First-principles data

Ti2NbVCr2N6 (space group P-3m1, trigonal), SL with (m, n) = (2, 2) / PBEsol / mass density 6.485 g/cc / average nearest-neighbor distance 2.068 Å / unit-cell parameter a 2.972 Å / lattice parameter c 28.63 Å / average nearest-neighbor distance around Nb (CN = 6) 2.173 Å / average nearest-neighbor distance around V (CN = 6) 2.071 Å